Relaxed structures from a DFT study of these cases:
- N on O's site with added H near the interface of amorphous Al2O3 on amorphous InGaZn4O7
- N on O's site near the interface of amorphous Al2O3 on amorphous InGaZn4O7

They can include metastable forms and reference structures, such as a clean host or a free molecule. Learned potentials proposed many of the starting structures, and made any amorphous part.

A periodic cell (Al52Ga11HIn11NO154Zn44, charge +1, net moment 1 μB), relaxed in r2SCAN:
274
Lattice="11 0 0 0 11 0 0 0 25.5228" pbc="T T T"
Al 3.623 1.358 0.044
Zn 3.561 4.393 0.057
Zn 0.552 1.332 0.193
O 5.514 3.896 0.18
O 8.559 7.752 0.177
Al 10.681 4.576 0.364
Zn 2.246 6.964 0.385
Zn 5.087 8.637 0.387
Ga 6.645 0.502 0.523
Zn 10.513 7.901 0.452
O 7.006 9.733 0.586
In 7.556 5.814 0.673
O 3.208 8.843 0.8
Zn 8.611 2.314 1.423
O 6 7.197 1.438
O 2.984 5.596 1.452
O 3.947 1.879 1.704
O 10.416 1.56 1.822
O 6.866 1.368 2.13
O 7.749 3.982 2.073
O 0.869 7.595 2.102
In 7.737 8.443 2.12
O 10.843 4.465 2.156
In 5.693 3.195 2.279
Zn 4.457 6.51 2.391
Zn 1.347 5.692 2.591
O 8.681 6.593 2.574
Zn 2.365 8.88 2.628
Zn 10.688 10.883 2.74
O 9.536 9.346 2.941
Ga 3.043 0.951 3.037
O 1.658 10.672 3.019
Zn 0.318 2.764 3.174
O 4.857 4.868 3.336
Zn 10.475 7.666 3.526
In 8.932 4.809 3.645
O 3.784 7.894 3.636
O 6.945 9.583 3.648
Zn 6.294 0.613 3.847
O 2.144 2.41 3.816
O 4.382 10.974 3.819
O 5.463 2.498 4.391
Zn 5.26 8.944 4.429
O 1.939 5.452 4.457
Ga 8.647 10.012 4.585
O 10.181 3.35 4.718
In 3.413 3.83 4.671
O 10.279 0.161 4.754
Zn 5.721 5.749 4.844
O 0.928 8.381 4.852
O 9.947 6.302 5.037
Zn 2.602 7.281 5.092
Zn 1.056 10.337 5.062
O 7.662 0.429 5.347
O 7.551 5.01 5.285
O 6.347 7.386 5.554
Zn 4.272 0.509 5.697
In 0.365 4.814 5.753
O 8.922 8.643 5.79
Zn 9.41 1.562 5.875
Ga 8.126 6.869 5.887
O 4.629 4.655 6.108
O 2.412 0.187 6.168
In 6.424 3.243 6.168
O 5.039 9.745 6.196
O 1.816 3.538 6.639
In 10.758 7.965 6.591
O 3.248 7.683 6.86
Zn 6.633 10.771 6.882
O 5.38 1.44 7.048
Zn 1.484 1.616 6.959
O 8.171 2.443 7.128
Zn 5.314 8.128 7.219
O 0.564 6.158 7.423
Zn 2.796 9.564 7.394
O 10.679 1.432 7.555
O 0.802 9.384 7.609
O 8.715 6.89 7.718
Zn 4.635 5.077 8.008
O 6.218 4.009 8.226
Zn 2.323 6.764 8.263
O 6.728 9.616 8.421
Zn 9.688 2.848 8.467
Ga 1.955 3.772 8.502
O 5.581 6.74 8.505
Zn 4.202 1.142 8.563
Zn 0.048 10.822 8.614
Zn 6.931 2.268 8.711
Zn 7.273 5.644 8.732
O 2.513 2.044 8.873
Zn 10.24 5.757 8.909
O 3.818 10.255 8.932
O 3.068 5.054 9.14
In 8.28 8.466 9.147
O 8.769 4.493 9.209
O 0.333 3.946 9.333
O 9.469 10.113 9.626
O 5.664 1.375 9.923
O 2.387 7.583 9.954
Zn 5.648 10.189 10.047
O 8.534 2.052 10.065
O 10.425 7.092 10.304
O 1.102 10.902 10.283
O 7.525 7.032 10.433
Zn 5.478 7.156 10.386
Ga 8.482 0.332 10.7
In 2.803 9.535 10.673
Ga 8.342 3.765 10.891
In 2.132 1.617 10.961
Ga 1.059 7.166 11.129
O 4.754 8.798 11.224
Zn 0.288 4.265 11.269
Zn 3.368 5.044 11.332
Zn 10.7 9.827 11.306
O 7.124 10.342 11.323
Ga 5.378 2.447 11.379
O 6.599 3.855 11.442
O 3.656 3.107 11.501
O 3.473 0.243 11.811
O 9.518 4.852 11.791
Zn 8.966 6.892 11.795
N 4.909 6.043 11.896
O 1.229 8.762 12.039
O 9.629 0.283 12.145
O 0.651 2.556 12.114
O 1.524 5.596 12.094
O 9.417 8.643 12.605
Zn 6.387 5.288 12.857
Zn 4.939 7.935 12.934
Ga 10.171 1.77 12.992
Zn 7.828 9.676 13.01
O 5.649 1.597 13.118
O 8.602 2.76 13.204
Al 4.132 0.503 13.394
O 8.005 6.13 13.645
Zn 9.261 4.669 13.749
Zn 0.05 8.709 13.654
Al 1.332 5.492 14.02
O 3.338 7.445 14.044
Zn 4.303 3.229 14.09
O 6.485 8.395 14.082
Ga 7.095 2.326 14.186
Zn 1.563 2.589 14.212
O 2.73 4.375 14.242
O 0.243 6.903 14.209
O 3.211 1.618 14.293
O 4.287 9.974 14.335
O 6.174 4.017 14.38
O 10.999 4.203 14.376
O 0.09 1.317 14.459
O 7.25 10.761 14.598
H 3.702 6.784 14.709
O 1.328 9.727 14.779
Al 7.63 7.294 14.96
Al 2.904 8.941 14.967
Al 5.856 9.821 15.249
Al 0.385 0.033 15.562
O 9.083 7.892 15.823
O 7.832 1.925 15.861
Al 8.151 0.22 16.035
O 1.379 5.648 16.007
O 4.216 5.769 15.97
Al 10.944 6.871 15.957
O 9.731 10.457 15.954
Al 5.855 4.809 16.067
O 4.596 3.306 16.219
Al 0.06 4.163 16.215
Al 2.941 4.411 16.163
O 6.715 6.438 16.181
O 1.608 3.14 16.265
O 5.369 0.21 16.554
O 9.927 5.582 16.562
O 3.129 8.346 16.595
O 6.348 8.928 16.694
O 7.359 4.231 16.991
O 0.329 8.258 17.043
Al 9.726 9.033 17.002
O 0.914 0.497 17.092
Al 4.878 1.82 17.155
O 10 3.135 17.196
Al 8.033 2.656 17.514
Al 3.547 6.494 17.51
Al 1.641 1.953 17.561
Al 8.537 5.381 17.603
Al 6.413 7.48 17.787
O 7.758 10.93 17.751
O 3.057 4.764 17.941
Al 1.895 8.653 17.857
O 3.32 1.518 17.963
Al 6.082 10.257 17.991
O 6.227 2.362 18.236
O 5.063 6.508 18.443
O 7.769 6.637 18.576
O 2.418 7.205 18.656
O 9.513 9.438 18.704
O 8.919 1.889 18.938
O 1.151 2.942 18.939
O 2.249 10.029 18.86
Al 10.267 3.128 19.062
O 9.129 4.569 19.137
O 5.928 8.813 19.068
Al 8.973 0.145 19.237
O 5.123 0.156 19.343
Al 3.359 0.335 19.28
Al 2.524 4.189 19.509
Al 5.768 3.109 19.746
O 3.967 3.122 20.111
O 6.468 4.705 20.096
O 1.13 5.298 20.075
Al 5.203 5.933 20.118
Al 10.013 8.502 20.093
Al 8.168 5.64 20.195
O 0.738 8.413 20.156
O 10.695 0.258 20.284
Al 2.017 6.965 20.363
Al 1.198 10.147 20.446
O 9.338 6.994 20.489
O 3.569 5.59 20.645
Al 5.033 8.653 20.591
O 7.787 10.854 20.562
O 2.465 0.422 20.81
Al 6.13 0.359 20.89
O 10.538 3.042 20.92
O 3.307 8.343 21.001
O 5.925 2.083 21.173
O 5.861 7.172 21.205
Al 0.565 4.371 21.436
Al 10.75 1.451 21.67
O 9.527 9.193 21.663
O 5.308 9.995 21.67
Al 4.269 2.637 21.861
O 2.187 3.772 22.049
O 8.364 5.562 22.058
O 1.828 6.642 22.16
Al 9.029 7.305 22.218
Al 8.427 10.504 22.239
O 0.967 10.06 22.383
O 9.245 1.152 22.537
Al 3.283 5.341 22.528
Al 2.357 0.324 22.603
O 3.971 1.153 22.785
O 4.714 4.095 22.823
Al 2.972 8.078 22.774
O 1.071 1.623 22.941
O 6.848 0.328 22.997
O 10.782 4.811 22.978
O 7.631 7.952 23.021
Al 5.974 7.229 23.105
O 4.21 6.833 23.174
O 10.438 7.498 23.3
O 7.548 3.386 23.411
Al 8.952 4.584 23.363
Al 10.625 9.316 23.4
Al 5.074 10.568 23.401
O 3.265 9.85 23.509
Al 7.902 1.669 23.564
Al 0.817 6.356 23.681
Al 1.644 3.27 23.782
O 8.974 9.961 23.911
Al 6.036 4.224 24.013
O 2.275 5.094 24.104
O 5.752 8.875 24.107
O 6.533 5.887 24.225
O 1.937 7.869 24.249
Al 7.707 8.9 24.567
O 3.028 2.744 24.756
Al 2.124 9.574 25.032
O 5.053 0.42 25.095
O 0.399 3.163 25.117
O 9.071 4.727 25.146
O 0.299 9.545 25.116
O 8.016 1.478 25.288
O 0.339 6.144 25.447
O 2.179 0.328 25.515

A periodic cell (Al52Ga11HIn11NO154Zn44, charge +2), relaxed in r2SCAN:
274
Lattice="11 0 0 0 11 0 0 0 25.5228" pbc="T T T"
O 2.187 0.318 0.028
Al 3.626 1.353 0.049
Zn 3.567 4.379 0.06
Zn 0.556 1.327 0.184
O 5.515 3.885 0.183
O 8.568 7.759 0.193
Zn 2.292 6.925 0.334
Al 10.683 4.578 0.366
Zn 10.53 7.902 0.445
Zn 5.096 8.641 0.389
Ga 6.653 0.505 0.516
O 7.009 9.734 0.599
In 7.562 5.825 0.668
O 3.213 8.822 0.798
Zn 8.625 2.318 1.415
O 2.997 5.589 1.461
O 6.014 7.203 1.455
O 3.961 1.877 1.712
O 10.428 1.558 1.832
O 6.88 1.365 2.131
O 7.76 3.986 2.073
O 0.863 7.598 2.119
In 7.748 8.453 2.131
O 10.847 4.468 2.165
In 5.709 3.191 2.271
Zn 4.471 6.502 2.39
Zn 1.353 5.705 2.582
O 8.696 6.609 2.604
Zn 2.37 8.86 2.614
Zn 10.695 10.884 2.744
Ga 3.055 0.942 3.031
O 9.544 9.352 2.979
O 1.673 10.66 3.03
Zn 0.33 2.765 3.174
O 4.88 4.861 3.345
Zn 10.478 7.656 3.529
In 8.949 4.808 3.64
O 3.798 7.886 3.644
O 6.96 9.582 3.685
Zn 6.322 0.596 3.836
O 2.155 2.395 3.831
O 4.396 10.962 3.827
O 5.475 2.469 4.4
Zn 5.256 8.952 4.427
O 1.95 5.455 4.462
Ga 8.678 10.004 4.618
O 10.196 3.35 4.732
In 3.422 3.835 4.653
O 10.307 0.163 4.78
Zn 5.74 5.755 4.85
O 0.961 8.388 4.875
Zn 1.103 10.349 5.038
O 9.957 6.314 5.058
Zn 2.627 7.278 5.103
O 7.564 5.003 5.283
O 7.687 0.426 5.373
O 6.372 7.385 5.588
Zn 4.3 0.545 5.684
In 0.379 4.819 5.758
Zn 9.432 1.56 5.888
Ga 8.159 6.859 5.9
O 8.94 8.656 5.856
In 6.448 3.236 6.147
O 4.645 4.637 6.1
O 2.444 0.186 6.189
O 5.024 9.741 6.212
In 10.798 7.984 6.603
O 1.827 3.536 6.652
Zn 1.493 1.619 6.945
O 3.305 7.673 6.879
Zn 6.639 10.755 6.886
O 5.407 1.424 7.065
O 8.188 2.442 7.135
Zn 5.371 8.131 7.238
O 0.586 6.167 7.428
Zn 2.853 9.562 7.378
O 10.696 1.423 7.567
O 8.713 6.847 7.735
O 0.87 9.351 7.68
Zn 4.645 5.06 7.987
O 6.241 4.012 8.207
Zn 2.329 6.777 8.271
O 6.702 9.522 8.397
Zn 9.718 2.837 8.494
Ga 1.975 3.763 8.512
O 5.596 6.707 8.511
Zn 4.222 1.145 8.58
Zn 0.081 10.814 8.623
Zn 6.956 2.281 8.716
Zn 7.31 5.613 8.743
O 2.54 2.037 8.898
Zn 10.255 5.739 8.909
O 3.875 10.228 8.972
O 3.091 5.057 9.133
O 8.792 4.462 9.24
In 8.329 8.439 9.152
O 0.358 3.951 9.343
O 9.466 10.122 9.607
O 5.693 1.377 9.924
O 2.402 7.567 9.978
Zn 5.634 10.141 10.029
O 8.534 2.034 10.07
O 10.415 7.122 10.268
O 1.115 10.917 10.307
O 7.535 7.008 10.421
Zn 5.508 7.114 10.377
Ga 8.461 0.315 10.691
In 2.779 9.523 10.682
Ga 8.379 3.735 10.944
In 2.164 1.628 10.992
Ga 1.035 7.173 11.127
O 4.773 8.703 11.242
Zn 0.314 4.271 11.285
Zn 3.389 5.112 11.281
Zn 10.687 9.851 11.32
O 7.109 10.266 11.263
Ga 5.396 2.457 11.377
O 6.615 3.859 11.415
O 3.686 3.165 11.503
O 3.545 0.224 11.767
O 9.545 4.881 11.791
Zn 8.975 6.892 11.791
N 4.901 6.123 11.921
O 1.206 8.769 12.038
O 9.582 0.284 12.149
O 0.642 2.544 12.093
O 1.528 5.618 12.088
O 9.391 8.654 12.579
Zn 6.427 5.335 12.777
Ga 10.155 1.774 12.979
Zn 4.826 7.798 12.998
Zn 7.768 9.628 13.005
O 5.669 1.595 13.103
O 8.597 2.799 13.15
Al 4.151 0.496 13.38
O 8.004 6.146 13.633
Zn 0.012 8.712 13.662
Zn 9.298 4.725 13.757
Al 1.35 5.538 14.025
Zn 4.282 3.252 14.052
O 3.19 7.429 14.111
O 6.419 8.358 14.073
O 3.185 1.638 14.192
Ga 7.089 2.393 14.16
Zn 1.538 2.614 14.218
O 2.727 4.397 14.24
O 0.186 6.898 14.194
O 6.144 4.067 14.325
O 4.245 9.965 14.326
O 0.017 4.21 14.363
O 0.064 1.336 14.451
O 7.217 10.707 14.582
H 3.595 6.794 14.783
O 1.278 9.746 14.77
Al 7.6 7.297 14.962
Al 2.848 8.967 14.996
Al 5.814 9.796 15.247
Al 0.344 0.052 15.56
O 7.809 1.92 15.816
O 9.058 7.903 15.812
O 9.699 10.467 15.944
Al 8.107 0.209 16.008
Al 5.84 4.819 16.046
O 1.364 5.669 15.999
O 4.2 5.786 15.975
Al 10.916 6.88 15.953
O 4.593 3.306 16.184
Al 0.053 4.172 16.206
Al 2.936 4.419 16.159
O 6.704 6.434 16.184
O 1.605 3.149 16.255
O 5.351 0.21 16.536
O 9.902 5.581 16.537
O 3.112 8.386 16.618
O 6.32 8.919 16.692
O 7.351 4.221 16.953
O 0.305 8.265 17.037
Al 9.702 9.044 16.996
O 0.897 0.511 17.08
Al 4.87 1.824 17.142
O 9.991 3.134 17.175
Al 8.028 2.649 17.486
Al 3.538 6.496 17.526
Al 1.631 1.961 17.554
Al 8.516 5.378 17.587
O 7.735 10.938 17.733
Al 6.401 7.482 17.797
O 3.311 1.525 17.949
O 3.052 4.761 17.936
Al 1.867 8.657 17.875
Al 6.064 10.258 17.984
O 6.217 2.369 18.219
O 5.051 6.514 18.454
O 7.759 6.633 18.57
O 2.399 7.202 18.657
O 9.494 9.444 18.698
O 8.91 1.89 18.917
O 1.139 2.949 18.93
O 2.226 10.045 18.859
Al 10.256 3.129 19.054
O 9.118 4.568 19.119
O 5.928 8.819 19.071
Al 8.96 0.15 19.229
O 5.109 0.16 19.332
Al 3.345 0.345 19.274
Al 2.518 4.19 19.508
Al 5.762 3.109 19.737
O 3.959 3.121 20.108
O 6.463 4.704 20.091
O 1.125 5.297 20.077
Al 5.199 5.932 20.127
O 0.728 8.419 20.144
Al 9.999 8.507 20.087
Al 8.166 5.637 20.189
O 10.683 0.262 20.282
Al 2.007 6.965 20.366
Al 1.185 10.155 20.444
O 9.33 6.996 20.483
O 3.563 5.589 20.649
Al 5.029 8.654 20.592
O 7.779 10.861 20.558
O 2.457 0.433 20.809
Al 6.119 0.359 20.877
O 10.531 3.044 20.916
O 3.3 8.344 20.998
O 5.919 2.083 21.165
O 5.857 7.174 21.211
Al 0.56 4.369 21.437
Al 10.744 1.453 21.668
O 9.516 9.193 21.662
O 5.303 9.999 21.669
Al 4.268 2.638 21.859
O 2.181 3.774 22.058
O 8.365 5.559 22.055
O 1.822 6.643 22.163
Al 9.025 7.305 22.214
Al 8.421 10.508 22.237
O 0.964 10.059 22.378
O 9.24 1.154 22.536
Al 3.28 5.343 22.531
Al 2.355 0.325 22.599
O 3.968 1.156 22.789
O 4.711 4.094 22.826
Al 2.966 8.084 22.77
O 1.064 1.621 22.948
O 6.845 0.33 23.004
O 10.782 4.81 22.983
O 7.632 7.941 23.034
Al 5.97 7.231 23.11
O 4.204 6.84 23.179
O 10.431 7.5 23.303
O 7.547 3.389 23.417
Al 8.952 4.584 23.363
Al 10.621 9.319 23.397
Al 5.075 10.575 23.4
O 3.261 9.855 23.514
Al 7.901 1.672 23.563
Al 0.807 6.358 23.677
Al 1.639 3.268 23.785
O 8.972 9.963 23.91
Al 6.035 4.223 24.014
O 2.28 5.099 24.115
O 5.756 8.88 24.111
O 6.522 5.888 24.237
O 1.929 7.874 24.245
Al 7.711 8.9 24.57
O 3.017 2.736 24.767
Al 2.125 9.572 25.037
O 5.056 0.42 25.1
O 0.395 3.162 25.125
O 9.073 4.736 25.149
O 0.299 9.553 25.117
O 8.025 1.481 25.289
O 0.349 6.145 25.454

A periodic cell (Al52Ga11HIn11NO154Zn44, charge +2), relaxed in r2SCAN:
274
Lattice="11 0 0 0 11 0 0 0 25.5228" pbc="T T T"
O 2.184 0.322 0.03
Al 3.625 1.355 0.056
Zn 3.577 4.396 0.053
Zn 0.558 1.334 0.196
O 5.531 3.91 0.174
O 8.56 7.754 0.181
Al 10.683 4.586 0.366
Zn 2.27 6.951 0.357
Zn 10.52 7.907 0.433
Zn 5.094 8.642 0.388
Ga 6.649 0.503 0.513
O 6.999 9.73 0.596
In 7.556 5.821 0.657
O 3.211 8.833 0.794
Zn 8.625 2.315 1.409
O 6.021 7.204 1.447
O 3 5.6 1.454
O 3.971 1.879 1.714
O 10.429 1.564 1.837
O 6.885 1.37 2.122
O 7.77 3.994 2.065
O 0.877 7.607 2.104
In 7.755 8.459 2.131
O 10.853 4.48 2.163
In 5.718 3.2 2.268
Zn 4.473 6.513 2.387
Zn 1.362 5.709 2.586
O 8.714 6.621 2.594
Zn 2.375 8.881 2.62
Zn 10.711 10.9 2.775
Ga 3.064 0.954 3.044
O 9.552 9.366 2.983
O 1.683 10.674 3.05
Zn 0.338 2.776 3.174
O 4.886 4.873 3.338
Zn 10.488 7.668 3.52
In 8.959 4.82 3.633
O 3.812 7.905 3.635
O 6.973 9.598 3.683
Zn 6.335 0.615 3.84
O 2.166 2.416 3.826
O 4.41 10.978 3.834
O 5.502 2.488 4.391
Zn 5.27 8.966 4.429
O 1.963 5.471 4.461
Ga 8.685 10.014 4.626
O 10.206 3.364 4.727
In 3.434 3.849 4.654
O 10.319 0.172 4.801
Zn 5.753 5.765 4.84
O 0.966 8.393 4.861
O 9.969 6.326 5.057
Zn 2.638 7.3 5.093
Zn 1.105 10.352 5.091
O 7.576 5.016 5.273
O 7.706 0.451 5.371
O 6.379 7.394 5.585
Zn 4.316 0.554 5.694
In 0.389 4.828 5.755
Zn 9.452 1.578 5.911
Ga 8.163 6.861 5.909
O 8.94 8.666 5.868
O 4.662 4.649 6.094
O 2.464 0.216 6.202
In 6.471 3.246 6.151
O 5.07 9.766 6.21
In 10.803 7.976 6.593
O 1.837 3.561 6.659
O 3.323 7.722 6.86
Zn 6.664 10.797 6.896
Zn 1.515 1.639 6.982
O 5.423 1.454 7.056
O 8.212 2.474 7.143
Zn 5.396 8.165 7.24
O 0.604 6.171 7.431
Zn 2.854 9.593 7.411
O 10.713 1.466 7.594
O 0.849 9.415 7.605
O 8.737 6.843 7.737
Zn 4.687 5.101 7.969
O 6.275 4.046 8.2
Zn 2.355 6.802 8.235
O 6.74 9.563 8.402
Ga 1.988 3.81 8.513
O 5.621 6.741 8.508
Zn 4.247 1.186 8.575
Zn 9.729 2.86 8.55
Zn 0.07 10.829 8.635
Zn 6.998 2.335 8.759
Zn 7.342 5.617 8.81
O 2.57 2.089 8.898
Zn 10.266 5.717 8.922
O 3.909 10.275 8.971
O 3.125 5.105 9.112
In 8.388 8.485 9.114
O 8.811 4.462 9.345
O 0.409 3.993 9.41
O 9.508 10.142 9.671
O 5.698 1.408 9.928
O 2.414 7.682 9.9
Zn 5.697 10.198 10.035
O 8.548 2.038 10.06
O 10.437 7.147 10.229
O 1.163 10.954 10.279
O 7.553 7.074 10.388
Zn 5.535 7.183 10.369
In 2.822 9.588 10.696
Ga 8.541 0.362 10.789
In 2.152 1.684 10.98
Ga 1.069 7.247 11.045
Ga 8.423 3.678 11.098
Zn 3.473 5.138 11.185
O 4.799 8.766 11.242
O 7.146 10.336 11.308
Ga 5.405 2.486 11.379
O 6.599 3.916 11.363
Zn 0.398 4.375 11.364
Zn 10.771 9.965 11.408
O 3.699 3.202 11.525
Zn 8.985 6.939 11.713
O 3.494 0.279 11.823
O 9.602 4.939 11.835
N 4.949 6.149 11.904
O 1.671 5.756 12.056
O 1.199 8.786 12.054
O 9.729 0.394 12.181
O 0.72 2.64 12.157
O 9.392 8.647 12.622
Zn 6.493 5.356 12.75
O 8.456 2.645 12.861
Zn 4.778 7.81 12.972
Zn 7.745 9.592 13.004
O 5.628 1.626 13.11
Ga 10.171 1.953 13.114
Al 4.124 0.525 13.428
O 8.012 6.229 13.616
Zn 10.988 8.582 13.686
Zn 9.652 5.244 13.789
Zn 4.299 3.279 14.027
Al 1.931 6.042 13.97
O 3.089 7.436 13.982
Ga 7.109 2.41 14.083
Zn 1.559 2.645 14.138
O 6.351 8.338 14.098
O 2.705 4.426 14.239
O 0.189 6.669 14.212
O 3.215 1.671 14.311
O 6.175 4.078 14.31
O 4.221 9.96 14.338
O 0.2 1.2 14.389
O 10.527 3.701 14.388
O 7.202 10.669 14.568
O 1.242 9.588 14.828
Al 7.567 7.306 14.975
Al 2.858 8.898 14.966
H 4.171 6.376 15.191
Al 5.801 9.784 15.251
Al 0.351 10.959 15.544
O 7.798 1.907 15.737
O 4.285 5.76 15.939
O 9.053 7.761 15.86
O 9.688 10.381 15.921
Al 8.126 0.195 15.954
Al 5.964 4.722 16.046
O 1.778 5.991 15.974
Al 0.139 6.718 16.046
Al 10.729 3.736 16.113
Al 2.841 4.416 16.139
O 4.591 3.341 16.18
O 6.678 6.393 16.165
O 1.462 3.207 16.252
O 5.325 0.184 16.539
O 10.12 5.385 16.598
O 3.167 8.367 16.617
O 6.424 8.931 16.688
O 7.445 4.167 16.964
Al 9.7 8.951 16.979
O 0.883 0.492 17.053
Al 4.823 1.816 17.092
O 0.314 8.196 17.067
O 9.836 2.836 17.266
Al 1.586 1.955 17.541
Al 7.951 2.502 17.534
Al 3.436 6.521 17.474
Al 8.613 5.332 17.595
O 7.736 0.086 17.71
Al 6.401 7.46 17.775
O 3.274 1.538 17.919
O 3.051 4.758 17.893
Al 1.882 8.674 17.861
Al 6.084 10.277 17.983
O 6.152 2.372 18.181
O 5.005 6.517 18.389
O 7.774 6.59 18.516
O 2.368 7.213 18.661
O 9.445 9.45 18.663
O 2.229 10.056 18.848
O 1.091 2.942 18.913
O 5.916 8.815 19.041
O 8.754 1.93 19.139
Al 10.193 3.066 19.138
O 9.193 4.588 19.139
O 5.102 0.163 19.328
Al 8.935 0.166 19.259
Al 3.34 0.368 19.264
Al 2.502 4.193 19.474
Al 5.741 3.107 19.72
O 6.454 4.707 20.046
O 3.935 3.119 20.079
O 1.129 5.288 20.08
Al 5.183 5.94 20.071
O 0.706 8.431 20.139
Al 9.977 8.536 20.07
Al 8.167 5.636 20.171
O 10.668 0.266 20.256
Al 1.994 6.969 20.367
Al 1.18 10.16 20.433
O 9.279 7.035 20.457
O 3.559 5.589 20.624
Al 5.016 8.659 20.571
O 7.742 10.797 20.557
O 2.441 0.449 20.796
Al 6.104 0.363 20.894
O 10.548 3.02 20.96
O 3.285 8.35 20.987
O 5.893 2.09 21.149
O 5.846 7.172 21.171
Al 0.581 4.353 21.443
Al 10.746 1.421 21.693
O 9.525 9.205 21.662
O 5.279 9.994 21.664
Al 4.231 2.652 21.845
O 8.386 5.554 22.034
O 2.207 3.755 22.059
O 1.823 6.641 22.156
Al 9.023 7.307 22.198
Al 8.393 10.485 22.238
O 0.943 10.089 22.361
O 9.227 1.126 22.527
Al 3.289 5.345 22.518
Al 2.35 0.332 22.592
O 3.96 1.161 22.775
O 4.716 4.101 22.809
Al 2.967 8.085 22.764
O 6.824 0.337 22.983
O 1.065 1.621 22.966
O 10.799 4.808 22.982
O 7.624 7.954 23.002
Al 5.969 7.233 23.082
O 4.208 6.844 23.156
O 10.432 7.499 23.286
O 7.555 3.389 23.4
Al 8.963 4.582 23.352
Al 10.609 9.323 23.383
Al 5.061 10.575 23.396
O 3.248 9.861 23.504
Al 7.894 1.669 23.551
Al 0.812 6.36 23.674
Al 1.649 3.272 23.796
O 8.953 9.955 23.911
Al 6.042 4.228 23.996
O 2.286 5.101 24.104
O 5.751 8.878 24.102
O 6.533 5.894 24.206
O 1.933 7.874 24.239
Al 7.695 8.89 24.565
O 3.031 2.743 24.772
Al 2.12 9.577 25.032
O 5.051 0.42 25.093
O 0.404 3.17 25.133
O 9.076 4.737 25.137
O 0.294 9.553 25.098
O 8.017 1.479 25.277
O 0.347 6.152 25.446
